With HSE06 on r2SCAN+rVV10 geometries, we obtain for monoclinic (P21/c) HfO2 with Mg on 3.12% of the cation sites and compensating vacancies on 1.56% of the O sites (clamped to the polar phase's (111) plane at +3% biaxial strain, in its own lowest orientation, one quasi-random Hf31MgO63 cell) (remark: not checked against measurements) a calculated band gap E_g (counting any defect levels) of 5.48 eV.
With RPBE//rev-vdW-DF2, we obtain for Zn(C2H5)(hexafluoroacetylacetonato) on the (0001) surface of ruthenium (hfac: hexafluoroacetylacetonate) (remark: the same calculation in rev-vdW-DF2 missed its lab check) an adsorption energy, with more negative values meaning stronger binding of -0.13 eV and an energy of formation from Zn(s), CH4(g), H2O(g), HF(g) and H2(g) of 12.73 eV.
Calculations on the Σ49 (9-14)[11-2] symmetric tilt grain boundary in bcc Ta with RPBE (remark: the same calculation in r2SCAN missed its lab check; may depend on the cell's size) yield a σ_GB (grain boundary energy) of 1.266 J/m^2.
Calculations on gaseous Hf(NMe2)2 (name: bis(dimethylamido)hafnium) with ωB97M-V//ωB97X-D3(BJ) yield an energy of the optimised cation relative to the vertically ionised molecule of -0.20 eV.
Calculations on F on O's site next to a vacancy of Zr in HfZrO4 (space group Pc) (polar orthorhombic phase, Hf and Zr in alternate (001) planes, charge -3, on the O site with 2 Zr at 2.04 to 2.16 Å and 1 Hf at 2.13 Å) with r2SCAN (remark: such values missed their lab check) yield an initial-state O 1s BE shift vs. pristine bulk (one atom, 2.3 Å from defect center) of -1.02 eV, an initial-state O 1s BE shift vs. pristine bulk (one atom, 2.6 Å from defect center) of -0.96 eV, an initial-state O 1s core-level binding-energy shift relative to the perfect crystal (single atom 2.8 Å from the defect center, lower value of the 2 inequivalent sites at that distance) of -1.20 eV, an initial-state O 1s core-level binding energy shift relative to the pristine crystal for an atom 2.8 Å from the defect center (higher value of 2 inequivalent site types at that distance) of -1.11 eV, an initial-state O 1s BE shift vs. pristine bulk (one atom, 2.9 Å from defect center) of -0.41 eV and an initial-state O 1s core-level shift (CLS, binding-energy scale) from the perfect lattice for one atom in the shell 3.1 Å from the defect center, ranked 3rd of the shell's 3 site classes by decreasing value of -1.15 eV.
With HSE06 on r2SCAN geometries, we obtain for a Ga atom (neighbours O at 1.86, 1.87, 1.91 and 1.92 Å; nearest metal Ga at 2.78 Å; 1.9 Å from the defect) at an O vacancy (charge +1; the missing O was bonded to 3 Ga; nearest metals Ga at 1.7 Å, Ga at 1.9 Å, Ga at 2.1 Å, Ga at 3.0 Å and Ga at 3.5 Å) in Ga2O3 in the amorphous phase (remark: not checked against measurements; a learned potential made the glass; this method's Ga and In couplings were 30 to 70% too small in two measured radicals; the isotropic part lacks core polarization; this form is never the stable one in HSE06) a ⁶⁹Ga isotropic hyperfine coupling constant of 305 MHz, a principal ⁶⁹Ga hyperfine coupling constant of smallest magnitude of 285 MHz, a principal ⁶⁹Ga hyperfine coupling constant of intermediate magnitude of 288 MHz and a principal value of A(⁶⁹Ga) with the largest magnitude of 341 MHz.
With transition-state theory with Eckart tunneling on r2SCAN-D4//ωB97X-D3(BJ), we obtain for the SiH(CH2)(CH3)2 + H2 abstraction channel of the gas-phase H + SiH(CH3)3 reaction a base-10 logarithm of the limiting high-pressure rate constant k_∞ in cm³ molecule⁻¹ s⁻¹ at 100 °C of -11.7, a base-10 logarithm of the limiting high-pressure rate constant k_∞ in cm³ molecule⁻¹ s⁻¹ at 200 °C of -11.4, a base-10 logarithm of the limiting high-pressure rate constant k_∞ in cm³ molecule⁻¹ s⁻¹ at 300 °C of -11.2 and a base-10 logarithm of the limiting high-pressure rate constant k_∞ in cm³ molecule⁻¹ s⁻¹ at 400 °C of -11.1.
With r2SCAN+rVV10//rev-vdW-DF2, we obtain for dissociation of H from adsorbed BHOC(CH3)(CHC(CH3)(O)), leaving BOC(CH3)(CHC(CH3)(O))* with H* also adsorbed, at Ir(111) (remark: not checked against measurements) a ΔE of reaction with adsorbates at infinite separation of -0.81 eV.
With HSE06 on r2SCAN+rVV10 geometries, we obtain for a free-standing (101) film of 8 cation layers cut from polar orthorhombic (Pca21) HfO2 (polar axis c, in-plane lattice relaxed, with areas as cut, with 1 × (OH⁻ added on the positive face and H⁺ added on the negative face) per 36 Å² cell) (remark: not checked against measurements; sensitive to the arrangement of H) an electron potential energy in vacuum outside the positive polar surface minus that outside the negative one of 0.08 eV.
Calculations on the etch step (*Ge)2GeF2 → the surface without it + GeF2(g) (GeF2 leaving; once the site has reacted with 1 F2) on Si0.5Ge0.5(100)-(2×1), with one F on each dimer atom (1.22 nm² cell) with HSE06-D3(BJ)//r2SCAN+rVV10 (remark: r2SCAN+rVV10 missed its lab check on desorption; one random arrangement of the alloy) yield a ΔE_rxn including desorption of the products of 2.26 eV and a reaction energy of the product desorption step of 0.85 eV.
Calculations on the band of the antisymmetric N-H stretch of hydrogen-bonded NH2 bonded to Si (one mode per cell) at the reacting site after the step N-H* + Hf(MeCp)2Me(OMe) → N-Hf(MeCp)2(OMe)* + CH4 on β-Si3N4(0001) with surface densities of 6.0 nm⁻² for NH2 and 6.0 nm⁻² for NH (cell area 1.5 nm²) with PBEsol (remark: not checked against measurements; the product may have lower forms) yield a per-cell infrared absorption intensity for light polarized normal to the surface of 6.0 km/mol.
With HISS, we obtain for the N_O defect in a-In-Ga-Zn-O with a cation ratio of In:Ga:Zn = 5:1:3 (relative to half a molecule each of N2 and O2, electron chemical potential at the CBM, O site with original nearest neighbours Zn at 1.91, 1.98 Å and In at 2.16, 2.23 Å) (remark: a learned potential made the glass; not checked against measurements, and a related check on crystals missed; one site in one model) a formation energy at charge +1 of 6.07 eV and a formation energy at charge -1 of 3.57 eV.
With LAK on r2SCAN geometries, we obtain for an O atom (bonded to 4 Zn; 3.86 Å from the defect) at interstitial H (charge -1; as a hydroxyl; nearest metals Zn at 2.2 Å, In at 2.4 Å, Zn at 2.5 Å, In at 2.6 Å and Zn at 2.6 Å) in amorphous In-Zn oxide (In:Zn = 1:3) (remark: such values missed their lab check; a learned potential made the glass; it may ionize in a larger cell; metals trap two of the electrons, and in HSE06 such forms are almost never as stable as charge +1; includes a lasting rearrangement of the glass) an oxygen-17 quadrupolar coupling C_Q of 2.65 MHz.
With HSE06 on r2SCAN geometries, we obtain for an O atom (bonded to 2 In and 1 Ga; 3.13 Å from the defect) at an O vacancy holding one H (charge +1; as H on metal; the missing O was bonded to 2 In, 1 Ga and 1 Zn; nearest metals In at 2.0 Å, Zn at 2.2 Å, In at 2.8 Å, Ga at 3.3 Å and Ga at 3.5 Å) in amorphous InGaZnO4 (cooled at 270 K/ps) (remark: such values missed their lab check; a learned potential made the glass; includes a lasting rearrangement of the glass) an oxygen-17 quadrupolar coupling C_Q of 6.48 MHz.
Calculations on the gas-phase reaction MoCl5 + N2H4 → Mo(NH2NH)Cl4 + HCl with PW6B95-D3(BJ)//ωB97X-D3(BJ) (remark: the same calculation in ωB97M-V missed its lab check on activation energies) yield a ΔH‡ (298 K, doublet path, vs. separated reactants) of -31.3 kJ mol⁻¹.
Calculations on the reaction O-H* + BuCCH → O-(BuCCH·H)* (BuCCH = 1-hexyne) on amorphous SiO2 film surface with an areal OH density of 4.1/nm² (1.45 nm² supercell) with rev-vdW-DF2//r2SCAN+rVV10 (remark: not checked against measurements; one patch of a glass that a learned potential made; the slab has a lower form) yield a ΔE, separated reactants → adsorbed products, annealed surface of -1.63 eV.
Calculations on gas-phase CH⁺ formation via e⁻ + HCNH → NH + CH⁺ + 2e⁻ (parent molecule: iminomethyl radical) with ωB97M-V//ωB97X-D3(BJ) (remark: not checked against measurements) yield a thermodynamic energy threshold E_thr at 0 K of 17.65 eV.
With HISS, we obtain for a substitutional platinum atom in diamond cubic elemental silicon (total spin moment of 0 μB in the +2 charge state and 1 μB in the +1 charge state) (remark: this method missed its lab check) an ε(2+/+) − E_v of 0.09 eV and an E_c − ε(2+/+) of 1.33 eV. When Si (Fd-3m) is measured, the defect level above the valence band is 70 meV, or 0.07 eV (for Pt, double donor, ++/+, approximate).
With PBEsol, we obtain for La-doped wurtzite Al0.67Sc0.33N with La on 16.7% of cation sites (film orientation (0001), biaxial strain 0%, one Al24Sc16La8N48 SQS, switching path: uniform, via layered hexagonal) (remark: not checked against measurements) an energy barrier for polarization reversal of 217.0 meV per formula unit, a total energy change on polarization reversal with the dopant configuration frozen of 1.9 meV per formula unit and a spontaneous polarisation along c, taken as half the switched charge of 93.6 μC/cm².
Calculations on interstitial H at the coincidence interface of Si-terminated CoSi2(111) with Si-terminated 3C-SiC(111) (one solute atom per 1.10 nm², matched at 9:13 surface cells, rotated by 13.9°, SiC strained by 1.5% and 1.5%) with r2SCAN (remark: this method missed its lab check; an idealized interface, with no sites tried inside the SiC; includes a transfer of charge that parted faces wouldn't have) yield a change in ideal work of separation per segregant atom, Rice-Wang thermodynamic model, segregant on the SiC fracture surface (negative if embrittling) of -1.32 eV and an areal change in work of separation caused by the solute (negative if embrittling), solute on the SiC fracture surface of -0.19 J/m^2.
With ωB97M-V//ωB97X-D3(BJ), we obtain for the gas-phase dissociation BMe2I⁻ → BMe2 + I⁻ (remark: not checked against measurements; the ion is at best metastable) a ΔE of dissociation at 0 K of 0.71 eV.
Calculations on an O atom (bonded to 1 In, 2 Ga and 1 Zn; 3.02 Å from the defect) at interstitial H (charge -1; as a hydroxyl; nearest metals Zn at 2.4 Å, Ga at 2.5 Å, Zn at 2.6 Å, Ga at 2.7 Å and Zn at 2.7 Å) in amorphous indium gallium zinc oxide with an atomic ratio of In:Ga:Zn = 1:2:1 with r2SCAN (remark: not checked against measurements; a learned potential made the glass; it may ionize in a larger cell; metals trap two of the electrons, and in HSE06 such forms are almost never as stable as charge +1; without the cell's charged background, about 0.2 eV higher per unit of positive charge; with the core hole its sign may differ) yield an initial-state O 1s core-level shift (CLS) from the mean O binding energy in the defect-free film of 0.62 eV and an initial-state contribution to the O 1s binding energy shift, referenced to the same atom with no defect present of 0.01 eV.
With rev-vdW-DF2, we obtain for the reaction TiBr4* + AlH2* → AlH2Br* + TiBr3* on the Al-terminated Al3Ti(110) surface a breaking Ti-Br bond distance at the TS of 3.54 Å, a length of the forming Br-Al bond in the transition state of 2.48 Å, a magnitude of the TS imaginary frequency with the slab atoms held fixed of 35 cm-1, a Q_ads^TS (Bader, net) of -1.91 e and a ZPE difference between transition state and initial state of -0.01 eV.
Calculations on gaseous AsBr2 with PBE0-D3(BJ) yield a r(As-Br) between the central atom and the ligand of 2.312 Å, an IAO partial charge of the central As atom of 0.36 e and a q_Bader(As), central atom of 0.72 e.